Calculated properties

1. GaN, pair made of the hydrogen interstitial and a vacancy on the gallium sublattice, net spin moment: 1 μB for charge -1, 0 μB for charge -2: DD-r2SCAN (remark: such barriers missed their lab check, and real ones can be far lower) classical electron capture barrier at charge -1 from the configuration coordinate diagram 0.33 eV, Marcus electron-capture barrier, q = -1 0.40 eV, Marcus barrier for hole capture in charge state -2 0.75 eV
2. m-HfO$_{2}$, pair made of a vacancy on the oxygen sublattice and fluorine on the oxygen site, at O sites with 3 Hf neighbors (average 2.08 Å) and 3 Hf neighbors (average 2.08 Å), spin moment 1 μB in the +2 charge state and 0 μB in the +1 charge state, with the +1 charge state in a metastable structure: DFT-r2SCAN (remark: the pair isn't bound at some charges; the host also self-traps holes; such barriers missed their lab check, and real ones can be far lower) classical activation energy for hole capture at charge +1, from the CC diagram 1.18 eV, Marcus barrier for hole capture in charge state +1 1.25 eV
3. 4H-SiC (P6$_{3}$mc), calcium on the silicon site, quasi-cubic Si site, spin moment 1 μB in charge state +1 and 2 μB in charge state 0: DFT-r2SCAN (remark: the spin is unsure; may be a broken-symmetry spin state; such barriers missed their lab check, and real ones can be far lower) classical activation energy for hole capture at charge 0, from the CC diagram 0.00 eV, Marcus barrier for hole capture in charge state 0 0.00 eV
4. Si, vacancy, net spin moment: 1 μB for charge +1, 0 μB for charge 0: HISS (remark: the spin is unsure; a lower electronic state was found; the carrier changes its orbital on the way; may be wrong, to judge by measurements; from an extrapolated curve; such barriers missed their lab check, and real ones can be far lower) classical electron capture barrier at charge +1 from the configuration coordinate diagram 0.05 eV, Marcus electron-capture barrier, q = +1 0.03 eV, classical activation energy for hole capture at charge 0, from the CC diagram 0.01 eV, Marcus barrier for hole capture in charge state 0 0.00 eV
5. β-Si$_{3}$N$_{4}$ (P6$_{3}$/m), manganese on the silicon site, net spin moment: 3 μB for charge 0, 4 μB for charge -1: HISS (remark: such barriers missed their lab check, and real ones can be far lower) classical activation energy for hole capture at charge -1, from the CC diagram 0.22 eV, Marcus barrier for hole capture in charge state -1 0.14 eV
6. hexagonal La2O3 (P-3m1), interstitial H, net spin 1 μB at charge 0 and 0 μB at charge -1, in a metastable form at charge 0: DFT-r2SCAN (remark: one charge is never the lowest (negative U); such barriers missed their lab check, and real ones can be far lower) classical electron capture barrier at charge 0 from the configuration coordinate diagram 0.72 eV
7. Ge, pair made of the fluorine interstitial and the vacancy, net spin moment: 0 μB for charge +1, 1 μB for charge 0: DFT-r2SCAN (remark: one charge would lose its carrier to a band; such barriers missed their lab check, and real ones can be far lower) classical activation energy for hole capture at charge 0, from the CC diagram 0.10 eV, Marcus barrier for hole capture in charge state 0 0.10 eV
8. monoclinic InGaZnO$_{4}$ (P2/m), oxygen–gallium divacancy, cation-ordered structure, O site coordinated by 2 Ga + 2 Zn, average distance 2.03 Å, total magnetic moment 1 μB for q = +2 and 2 μB for q = +1, metastable configuration for q = +1: HISS (remark: one charge is never the lowest (negative U); from an extrapolated curve; such barriers missed their lab check, and real ones can be far lower) classical electron capture barrier at charge +2 from the configuration coordinate diagram 0.20 eV, Marcus electron-capture barrier, q = +2 0.22 eV, Marcus barrier for hole capture in charge state +1 0.99 eV